Calculated properties

1. a-InGaZnO (In:Ga:Zn = 5:1:6), O atom (neighbours In at 2.11 Å (which has 5 O), In at 2.16 Å (5 O), In at 2.19 Å (6 O), Zn at 2.19 Å (5 O)), melt-quench model no. 5, without defects, 1 eV smearing, energy calibration from the experimental ZnO peak position: r2SCAN with half a core hole (remark: not checked against measurements; a learned potential made the glass) O K-edge σ_abs at peak 1 of 2 1.49 Mb, oxygen K-edge photoabsorption cross section at peak 2 of 2 0.87 Mb
2. amorphous In-Ga-Zn oxide (In:Ga:Zn = 3:2:1), O atom (neighbours In at 2.06 Å (which has 5 O), In at 2.07 Å (5 O), In at 2.15 Å (6 O)), defect-free, quenched sample 8, 1 eV broadening, energy scale calibrated to ZnO's measured peak: r2SCAN with half a core hole (remark: not checked against measurements; a learned potential made the glass) O K-edge σ_abs at peak 1 of 3 0.88 Mb, oxygen K-edge photoabsorption cross section at peak 2 of 3 0.91 Mb, O K-edge absorption cross section at the 3rd of 3 peaks 0.81 Mb
3. a-InGaZnO (In:Ga:Zn = 2:3:1), O atom (neighbours Ga at 1.90 Å (which has 3 O), Zn at 1.94 Å (4 O), In at 2.13 Å (5 O); 1.94 Å from the defect) at an O vacancy (charge 0; the missing O was bonded to 2 In, 1 Ga and 1 Zn; nearest metals Ga at 1.6 Å, In at 1.7 Å, Zn at 2.1 Å, In at 2.5 Å and In at 3.5 Å), broadening = 1 eV, energy calibrated to expt. ZnO peak: r2SCAN with a full core hole (remark: not checked against measurements; a learned potential made the glass) O K-edge σ_abs at peak 1 of 3 1.05 Mb, oxygen K-edge photoabsorption cross section at peak 2 of 3 0.87 Mb, O K-edge absorption cross section at the 3rd of 3 peaks 0.51 Mb
4. amorphous In-Ga-O with In:Ga = 1:5, O atom (neighbours Ga at 1.82 Å (which has 4 O), Ga at 1.89 Å (5 O), In at 2.14 Å (6 O)), melt-quench model no. 6, without defects, 1 eV smearing, energy calibration from the experimental ZnO peak position: r2SCAN with a full core hole (remark: not checked against measurements; a learned potential made the glass) O K-edge σ_abs at peak 1 of 4 1.12 Mb, oxygen K-edge photoabsorption cross section at peak 2 of 4 0.83 Mb, O K-edge absorption cross section at the 3rd of 4 peaks 1.01 Mb, O K-edge XAS intensity at the top of peak 4 of 4 (as a cross section) 0.50 Mb
5. InGaZnO4 (amorphous, low density, 5.53 g/cm³), O atom (neighbours Ga at 1.89 Å (which has 4 O), In at 2.06 Å (5 O), In at 2.16 Å (6 O)), melt-quench model no. 6, without defects, 1 eV smearing, energy calibration from the experimental ZnO peak position: LAK with a full core hole on r2SCAN geometries (remark: not checked against measurements; a learned potential made the glass) O K-edge σ_abs at peak 1 of 3 1.21 Mb, oxygen K-edge photoabsorption cross section at peak 2 of 3 0.88 Mb, O K-edge absorption cross section at the 3rd of 3 peaks 0.41 Mb
6. amorphous In-Ga-Zn oxide (In:Ga:Zn = 1:3:2), O atom (neighbours Ga at 1.86 Å (which has 4 O), Zn at 1.94 Å (4 O), In at 2.14 Å (5 O)), defect-free, quenched sample 5, 1 eV broadening, energy scale calibrated to ZnO's measured peak: r2SCAN with a full core hole (remark: not checked against measurements; a learned potential made the glass) O K-edge σ_abs at peak 1 of 3 0.96 Mb, oxygen K-edge photoabsorption cross section at peak 2 of 3 0.85 Mb, O K-edge absorption cross section at the 3rd of 3 peaks 0.39 Mb
7. amorphous Ga-Zn-O with Ga:Zn = 2:1, O atom (neighbours Ga at 1.87 Å (which has 4 O), Ga at 1.89 Å (4 O), Ga at 1.92 Å (5 O)), melt-quench model no. 6, without defects, 1 eV smearing, energy calibration from the experimental ZnO peak position: r2SCAN with half a core hole (remark: not checked against measurements; a learned potential made the glass) O K-edge σ_abs at peak 1 of 3 1.27 Mb, oxygen K-edge photoabsorption cross section at peak 2 of 3 0.97 Mb, O K-edge absorption cross section at the 3rd of 3 peaks 0.44 Mb
8. a-InGaZnO (In:Ga:Zn = 4:1:1), O atom (neighbours In at 2.00 Å (which has 5 O), In at 2.12 Å (5 O), In at 2.15 Å (6 O)), melt-quench model no. 6, without defects, 1 eV smearing, energy calibration from the experimental ZnO peak position: r2SCAN with half a core hole (remark: not checked against measurements; a learned potential made the glass) O K-edge σ_abs at peak 1 of 4 0.91 Mb, oxygen K-edge photoabsorption cross section at peak 2 of 4 0.68 Mb, O K-edge absorption cross section at the 3rd of 4 peaks 1.03 Mb, O K-edge XAS intensity at the top of peak 4 of 4 (as a cross section) 0.59 Mb
9. amorphous Ga-Zn-O with Ga:Zn = 1:5, O atom (neighbours Zn at 1.89 Å (which has 4 O), Zn at 1.91 Å (4 O), Zn at 1.92 Å (4 O)), melt-quench model no. 6, without defects, 1 eV smearing, energy calibration from the experimental ZnO peak position: r2SCAN with a full core hole (remark: not checked against measurements; a learned potential made the glass) O K-edge σ_abs at peak 1 of 2 0.97 Mb, oxygen K-edge photoabsorption cross section at peak 2 of 2 0.53 Mb
10. a-InGaZnO (In:Ga:Zn = 1:2:1), O atom (neighbours Ga at 1.85 Å (which has 4 O), Ga at 1.86 Å (4 O), Zn at 2.03 Å (4 O); 3.43 Å from the defect) at an O vacancy (charge 0; the missing O was bonded to 1 In, 1 Ga and 1 Zn; nearest metals In at 1.3 Å, Ga at 1.7 Å, Zn at 3.2 Å, In at 3.4 Å and Zn at 3.5 Å), broadening = 1 eV, energy calibrated to expt. ZnO peak: r2SCAN with half a core hole (remark: not checked against measurements; a learned potential made the glass; includes a lasting rearrangement of the glass) O K-edge σ_abs at peak 1 of 2 1.15 Mb, oxygen K-edge photoabsorption cross section at peak 2 of 2 1.04 Mb
11. a-InGaZnO (In:Ga:Zn = 1:3:6), O atom (neighbours Ga at 1.90 Å (which has 4 O), Zn at 1.97 Å (4 O), Zn at 2.03 Å (3 O), In at 2.17 Å (5 O); 2.61 Å from the defect) at an O vacancy (charge 0; the missing O was bonded to 1 Ga and 3 Zn; nearest metals Ga at 1.6 Å, Zn at 1.7 Å, Zn at 1.8 Å, Zn at 2.7 Å and Zn at 3.0 Å), broadening = 1 eV, energy calibrated to expt. ZnO peak: r2SCAN with half a core hole (remark: not checked against measurements; a learned potential made the glass) O K-edge σ_abs at peak 1 of 3 1.39 Mb, oxygen K-edge photoabsorption cross section at peak 2 of 3 0.94 Mb, O K-edge absorption cross section at the 3rd of 3 peaks 0.50 Mb
12. amorphous In-Zn-O with In:Zn = 1:3, O atom (neighbours Zn at 1.90 Å (which has 4 O), Zn at 2.02 Å (4 O), Zn at 2.04 Å (4 O), In at 2.07 Å (5 O); 2.38 Å from the defect) at an O vacancy (charge +2; the missing O was bonded to 2 In and 2 Zn; nearest metals Zn at 2.3 Å, Zn at 2.4 Å, In at 2.5 Å, In at 2.6 Å and Zn at 2.9 Å), broadening = 1 eV, energy calibrated to expt. ZnO peak: r2SCAN with half a core hole (remark: not checked against measurements; a learned potential made the glass) O K-edge σ_abs at peak 1 of 2 0.85 Mb, oxygen K-edge photoabsorption cross section at peak 2 of 2 1.12 Mb
13. amorphous Ga-Zn-O with Ga:Zn = 5:1, O atom (neighbours Ga at 1.82 Å (which has 4 O), Ga at 1.94 Å (5 O), Zn at 2.26 Å (6 O)), melt-quench model no. 5, without defects, 1 eV smearing, energy calibration from the experimental ZnO peak position: LAK with a full core hole on r2SCAN geometries (remark: not checked against measurements; a learned potential made the glass) O K-edge σ_abs at peak 1 of 3 1.14 Mb, oxygen K-edge photoabsorption cross section at peak 2 of 3 0.73 Mb, O K-edge absorption cross section at the 3rd of 3 peaks 0.73 Mb
14. amorphous In-Zn-O with In:Zn = 5:1, O atom (neighbours Zn at 1.94 Å (which has 4 O), In at 2.02 Å (6 O), In at 2.08 Å (6 O)), melt-quench model no. 3, without defects, 1 eV smearing, energy calibration from the experimental ZnO peak position: LAK with a full core hole on r2SCAN geometries (remark: not checked against measurements; a learned potential made the glass) O K-edge σ_abs at peak 1 of 4 0.78 Mb, oxygen K-edge photoabsorption cross section at peak 2 of 4 0.73 Mb, O K-edge absorption cross section at the 3rd of 4 peaks 0.69 Mb, O K-edge XAS intensity at the top of peak 4 of 4 (as a cross section) 0.38 Mb
15. a-InGaZnO (In:Ga:Zn = 1:4:1), O atom (of a hydroxyl; neighbours Ga at 1.86 Å (which has 4 O), Zn at 2.02 Å (5 O); H at 0.969 Å; 0.97 Å from the defect) at interstitial H (charge +1; as a hydroxyl; nearest metals Ga at 2.3 Å, Zn at 2.5 Å, Ga at 2.5 Å, Ga at 2.5 Å and Zn at 2.8 Å), broadening = 1 eV, energy calibrated to expt. ZnO peak: r2SCAN with a full core hole (remark: not checked against measurements; a learned potential made the glass) O K-edge σ_abs at peak 1 of 3 1.62 Mb, oxygen K-edge photoabsorption cross section at peak 2 of 3 0.79 Mb, O K-edge absorption cross section at the 3rd of 3 peaks 0.68 Mb
16. amorphous In-Zn-O with In:Zn = 1:1, O atom (neighbours Zn at 1.85 Å (which has 3 O), Zn at 2.01 Å (4 O), Zn at 2.07 Å (4 O), In at 2.09 Å (5 O); 3.67 Å from the defect) at an O vacancy (charge +2; the missing O was bonded to 1 In and 2 Zn; nearest metals Zn at 2.0 Å, In at 2.1 Å, Zn at 2.4 Å, Zn at 3.4 Å and Zn at 3.4 Å), broadening = 1 eV, energy calibrated to expt. ZnO peak: r2SCAN with half a core hole (remark: not checked against measurements; a learned potential made the glass; includes a lasting rearrangement of the glass) O K-edge σ_abs at peak 1 of 4 1.00 Mb, oxygen K-edge photoabsorption cross section at peak 2 of 4 1.03 Mb, O K-edge absorption cross section at the 3rd of 4 peaks 0.56 Mb, O K-edge XAS intensity at the top of peak 4 of 4 (as a cross section) 0.60 Mb
17. amorphous Ga-Zn-O with Ga:Zn = 1:2, O atom (neighbours Ga at 1.87 Å (which has 4 O), Ga at 1.88 Å (4 O), Ga at 1.91 Å (4 O)), melt-quench model no. 3, without defects, 1 eV smearing, energy calibration from the experimental ZnO peak position: LAK with a full core hole on r2SCAN geometries (remark: not checked against measurements; a learned potential made the glass) O K-edge σ_abs at peak 1 of 2 1.41 Mb, oxygen K-edge photoabsorption cross section at peak 2 of 2 0.32 Mb
18. amorphous In-Zn-O with In:Zn = 1:2, O atom (of a hydroxyl; neighbours Zn at 1.88 Å (which has 4 O), In at 2.13 Å (5 O); H at 1.016 Å; 1.02 Å from the defect) at interstitial H (charge +1; as a hydroxyl; nearest metals Zn at 2.3 Å, In at 2.7 Å, Zn at 2.8 Å, In at 2.9 Å and Zn at 3.0 Å), broadening = 1 eV, energy calibrated to expt. ZnO peak: r2SCAN with half a core hole (remark: not checked against measurements; a learned potential made the glass; includes a lasting rearrangement of the glass) O K-edge σ_abs at peak 1 of 3 0.79 Mb, oxygen K-edge photoabsorption cross section at peak 2 of 3 1.15 Mb, O K-edge absorption cross section at the 3rd of 3 peaks 0.71 Mb
19. amorphous In-Zn-O with In:Zn = 2:1, O atom (neighbours Zn at 1.98 Å (which has 4 O), In at 2.20 Å (6 O), In at 2.26 Å (5 O), Zn at 2.27 Å (5 O)), melt-quench model no. 4, without defects, 1 eV smearing, energy calibration from the experimental ZnO peak position: r2SCAN with half a core hole (remark: not checked against measurements; a learned potential made the glass) O K-edge σ_abs at peak 1 of 3 1.31 Mb, oxygen K-edge photoabsorption cross section at peak 2 of 3 1.08 Mb, O K-edge absorption cross section at the 3rd of 3 peaks 0.40 Mb
20. a-InGaZnO (In:Ga:Zn = 2:2:1), O atom (neighbours Ga at 1.85 Å (which has 4 O), Ga at 1.87 Å (4 O), In at 2.05 Å (5 O)), melt-quench model no. 8, without defects, 1 eV smearing, energy calibration from the experimental ZnO peak position: r2SCAN with a full core hole (remark: not checked against measurements; a learned potential made the glass) O K-edge σ_abs at peak 1 of 3 0.86 Mb, oxygen K-edge photoabsorption cross section at peak 2 of 3 1.29 Mb, O K-edge absorption cross section at the 3rd of 3 peaks 0.46 Mb
21. amorphous In-Ga-O with In:Ga = 2:1, O atom (of a hydroxyl; neighbours In at 2.13 Å (which has 5 O), In at 2.14 Å (6 O); H at 0.977 Å; 0.98 Å from the defect) at interstitial H (charge +1; as a hydroxyl; nearest metals In at 2.6 Å, In at 2.8 Å, In at 2.8 Å, Ga at 3.3 Å and In at 3.6 Å), broadening = 1 eV, energy calibrated to expt. ZnO peak: r2SCAN with half a core hole (remark: not checked against measurements; a learned potential made the glass) O K-edge σ_abs at peak 1 of 3 0.74 Mb, oxygen K-edge photoabsorption cross section at peak 2 of 3 1.09 Mb, O K-edge absorption cross section at the 3rd of 3 peaks 0.55 Mb
22. Ga2O3 in the amorphous phase, mean spectrum of 64 random O atoms, free of defects, 1 eV spectral broadening, measured ZnO peak used as the energy calibration standard: r2SCAN with half a core hole (remark: not checked against measurements; a learned potential made the glass) O K-edge σ_abs at peak 1 of 2 0.99 Mb, oxygen K-edge photoabsorption cross section at peak 2 of 2 0.96 Mb
23. amorphous In-Ga-O with In:Ga = 1:2, O atom (neighbours Ga at 1.85 Å (which has 4 O), Ga at 1.89 Å (4 O), In at 2.45 Å (5 O)), melt-quench model no. 8, without defects, 1 eV smearing, energy calibration from the experimental ZnO peak position: LAK with a full core hole on r2SCAN geometries (remark: not checked against measurements; a learned potential made the glass) O K-edge σ_abs at peak 1 of 3 1.21 Mb, oxygen K-edge photoabsorption cross section at peak 2 of 3 0.97 Mb, O K-edge absorption cross section at the 3rd of 3 peaks 0.40 Mb
24. a-InGaZnO (In:Ga:Zn = 3:1:1), O atom (neighbours In at 2.06 Å (which has 5 O), In at 2.12 Å (6 O), In at 2.17 Å (7 O)), melt-quench model no. 7, without defects, 1 eV smearing, energy calibration from the experimental ZnO peak position: LAK with a full core hole on r2SCAN geometries (remark: not checked against measurements; a learned potential made the glass) O K-edge σ_abs at peak 1 of 3 1.16 Mb, oxygen K-edge photoabsorption cross section at peak 2 of 3 0.67 Mb, O K-edge absorption cross section at the 3rd of 3 peaks 0.55 Mb